First-principles data

crystal	symmetry	case	theory	remark	result
1T-titanium diselenide	-	at 1 GPa	PBE+D3(BJ)	-	relative change in volume ΔV/V<sub>0</sub> -2.144 %
hafnium ditelluride	P-3m1	-4.5% uniaxial strain along [1-100]	DFT-LDA	-	frequency of the lowest Γ-point optical mode (negative values denote imaginary frequencies) 105.0 cm⁻¹
Ag1 Cu2 F4	Cmmm	-	r2SCAN meta-GGA	-	density of electronic states g(E) within roughly 0.2 eV on either side of the Fermi level 0.427 states/eV per atom; electron spin polarization in an energy window around E<sub>F</sub> -100 %; largest atomic spin magnetic moment 0.430 μ_B
Ga1 In3 N4	P3m1	-	SevenNet-l3i5 (machine-learned potential)	-	elastic stiffness constant C<sub>44</sub> 48.77 GPa; Voigt-Reuss-Hill Poisson ratio ν<sub>VRH</sub> 0.317; theoretical Vickers hardness (H<sub>v</sub>, empirical model) 8.376 GPa; longitudinal sound velocity v<sub>l</sub> (polycrystalline) 5.646 km/s; polycrystalline transverse sound velocity 2.921 km/s; Debye temperature (elastic) 394.6 K
Cd1 S3 Zn2	P3m1	-	DFT-LDA	-	calculated E<sub>g</sub>^dir 1.281 eV
NbMo3N4	C2/m	-	PET-OMAD-S (machine-learned potential)	-	E<sub>f</sub> -0.77 eV per atom
Mo1 S2 Se2 Ti1	P3m1	-	PBE+D3(BJ)	-	cell volume per atom 19.0 Å^3/atom
Al1 In2 P3	P3m1	on the lattice of In2AlAs3	GGA-PBEsol	-	elastic stiffness constant C<sub>13</sub> 14.53 GPa; elastic stiffness constant C<sub>33</sub> 100.3 GPa; elastic stiffness constant C<sub>44</sub> 30.32 GPa; Voigt-Reuss-Hill Poisson ratio ν<sub>VRH</sub> 0.187; longitudinal sound velocity v<sub>l</sub> (polycrystalline) 4.894 km/s; polycrystalline transverse sound velocity 3.037 km/s
CsCl-type ScAg	-	-	CHGNet 0.3.0 (machine-learned potential)	-	compression modulus 63 GPa
GeSiO4	Ima2	at 6 GPa	r2SCAN meta-GGA	-	calculated bandgap 4.79 eV
Co5 Ni1 Ti4	P4/mmm	+1% biaxial strain in the (110) plane	r2SCAN meta-GGA	doubtful	cell volume per atom 13.0 Å^3/atom
Fe1 Mn1 Ni3 Pd3	P-4m2	-2% biaxial strain in the (001) plane	GGA-PBEsol	-	cell volume per atom 12.3 Å^3/atom